DFT results

## Nb3MoSe8 (space group Pm)
r2SCAN+rVV10 results
mean atoms-in-molecules (AIM) charge on Nb: 1.52 e
mean atoms-in-molecules (AIM) charge on Mo: 1.07 e
mean atoms-in-molecules (AIM) charge on Se: -0.70 e

## CrZrSe3 (space group R-3)
DFT-r2SCAN results
mean atoms-in-molecules (AIM) charge on Cr: 1.20 e
mean atoms-in-molecules (AIM) charge on Zr: 1.93 e
mean atoms-in-molecules (AIM) charge on Se: -1.04 e

## RhGa5 (space group Cmcm)
DFT-r2SCAN results
mean atoms-in-molecules (AIM) charge on Rh: -0.99 e
mean atoms-in-molecules (AIM) charge on Ga: 0.20 e

## KAgMoBr6 (space group C2/c)
r2SCAN+U+rVV10 results
mean atoms-in-molecules (AIM) charge on K: 0.85 e
mean atoms-in-molecules (AIM) charge on Ag: 0.68 e
mean atoms-in-molecules (AIM) charge on Mo: 1.57 e
mean atoms-in-molecules (AIM) charge on Br: -0.52 e

## PbGa2I2Br2 (space group C2/m)
r2SCAN+rVV10 results
mean atoms-in-molecules (AIM) charge on Pb: 1.06 e
mean atoms-in-molecules (AIM) charge on Ga: 0.64 e
mean atoms-in-molecules (AIM) charge on I: -0.54 e
mean atoms-in-molecules (AIM) charge on Br: -0.63 e

## Rb3AgS2 (space group Ibam)
r2SCAN+rVV10 results
mean atoms-in-molecules (AIM) charge on Rb: 0.78 e
mean atoms-in-molecules (AIM) charge on Ag: 0.14 e
mean atoms-in-molecules (AIM) charge on S: -1.25 e

## Pt4CuZn (space group P4/mmm)
DFT-r2SCAN results
mean atoms-in-molecules (AIM) charge on Pt: -0.27 e
mean atoms-in-molecules (AIM) charge on Cu: 0.42 e
mean atoms-in-molecules (AIM) charge on Zn: 0.68 e

## Tl3Sc3US8 (space group R-3m)
r2SCAN+rVV10 results
mean atoms-in-molecules (AIM) charge on Tl: 0.64 e
mean atoms-in-molecules (AIM) charge on Sc: 1.87 e
mean atoms-in-molecules (AIM) charge on U: 2.10 e
mean atoms-in-molecules (AIM) charge on S: -1.20 e

## Ag3GeSe2S2 (space group C2)
DFT-r2SCAN results
mean atoms-in-molecules (AIM) charge on Ag: 0.42 e
mean atoms-in-molecules (AIM) charge on Ge: 1.21 e
mean atoms-in-molecules (AIM) charge on Se: -0.52 e
mean atoms-in-molecules (AIM) charge on S: -0.72 e

## Ti4TaBi (space group P-1)
DFT-r2SCAN results
mean atoms-in-molecules (AIM) charge on Ti: 0.60 e
mean atoms-in-molecules (AIM) charge on Ta: -1.04 e
mean atoms-in-molecules (AIM) charge on Bi: -1.37 e

## K3CeNp2S6 (space group C2/m)
r2SCAN+rVV10 results
mean atoms-in-molecules (AIM) charge on K: 0.80 e
mean atoms-in-molecules (AIM) charge on Ce: 1.85 e
mean atoms-in-molecules (AIM) charge on Np: 1.89 e
mean atoms-in-molecules (AIM) charge on S: -1.34 e

## Cu2FeO4 (space group I41/amd)
r2SCAN+U results
mean atoms-in-molecules (AIM) charge on Cu: 1.26 e
mean atoms-in-molecules (AIM) charge on Fe: 1.83 e
mean atoms-in-molecules (AIM) charge on O: -1.09 e

## SrNiGe (space group C2/m)
DFT-r2SCAN results
mean atoms-in-molecules (AIM) charge on Sr: 1.37 e
mean atoms-in-molecules (AIM) charge on Ni: -0.54 e
mean atoms-in-molecules (AIM) charge on Ge: -0.82 e

## ordered CsI0.8Cl0.2 (space group Immm)
r2SCAN+rVV10 results
mean atoms-in-molecules (AIM) charge on Cs: 0.82 e
mean atoms-in-molecules (AIM) charge on I: -0.81 e
mean atoms-in-molecules (AIM) charge on Cl: -0.87 e

## V2AuSn (space group I4/mmm)
DFT-r2SCAN results
mean atoms-in-molecules (AIM) charge on V: 0.83 e
mean atoms-in-molecules (AIM) charge on Au: -1.43 e
mean atoms-in-molecules (AIM) charge on Sn: -0.23 e

## Ti4Co2Al5 (space group P2/m)
DFT-r2SCAN results
mean atoms-in-molecules (AIM) charge on Ti: 1.18 e
mean atoms-in-molecules (AIM) charge on Co: -1.91 e
mean atoms-in-molecules (AIM) charge on Al: -0.18 e